Calculated properties

Within r²SCAN, La2Mg16Pd (R3m) is found to have an average Bader volume of La of 30.2 Å3, an average Bader volume of Mg of 14.4 Å3 and an average Bader volume of Pd of 42.9 Å3. Cl6KPb2 (P4_2/mnm) was studied in r2SCAN+rVV10, where its average Bader volume of K equals 21.1 Å3, its average Bader volume of Pb equals 22.1 Å3 and its average Bader volume of Cl equals 35.7 Å3. Within r²SCAN, Ti2CrCo (P4/mmm) is found to have an average Bader volume of Ti of 10.4 Å3, an average Bader volume of Cr of 16.1 Å3 and an average Bader volume of Co of 17.7 Å3. BaGaO6Te (P-31c) was studied in r²SCAN, where its average Bader volume of Ba equals 25.6 Å3, its average Bader volume of Ga equals 7.1 Å3, its average Bader volume of Te equals 8.6 Å3 and its average Bader volume of O equals 15.6 Å3. Within r²SCAN, Y3Zr4 (P6_3/m) is found to have an average Bader volume of Y of 20.5 Å3 and an average Bader volume of Zr of 31.9 Å3. Within r²SCAN, NiPt2Te4 (C2/m) is found to have an average Bader volume of Ni of 12.4 Å3, an average Bader volume of Pt of 20.8 Å3 and an average Bader volume of Te of 25.9 Å3. Within r²SCAN, As2CeK2O6 (P-3m1) is found to have an average Bader volume of K of 19.6 Å3, an average Bader volume of Ce of 15.9 Å3, an average Bader volume of As of 22.2 Å3 and an average Bader volume of O of 16.8 Å3. Ca2MnO6Ta (P2_1/m) was studied in r2SCAN+U, where its average Bader volume of Ca equals 11.4 Å3, its average Bader volume of Mn equals 8.1 Å3, its average Bader volume of Ta equals 8.8 Å3 and its average Bader volume of O equals 13.0 Å3. AsTe2Y3 (C2/m) was studied in r2SCAN+rVV10, where its average Bader volume of Y equals 16.7 Å3, its average Bader volume of As equals 34.4 Å3 and its average Bader volume of Te equals 40.2 Å3. Sb4Sc5Se (Immm) was studied in r²SCAN, where its average Bader volume of Sc equals 12.1 Å3, its average Bader volume of Sb equals 37.9 Å3 and its average Bader volume of Se equals 32.1 Å3. Within r²SCAN, NaO4OsRb (I-4) is found to have an average Bader volume of Rb of 26.8 Å3, an average Bader volume of Na of 9.6 Å3, an average Bader volume of Os of 18.3 Å3 and an average Bader volume of O of 19.3 Å3. Within r²SCAN, CuHf2Rh (P4/mmm) is found to have an average Bader volume of Hf of 14.2 Å3, an average Bader volume of Rh of 21.6 Å3 and an average Bader volume of Cu of 17.9 Å3.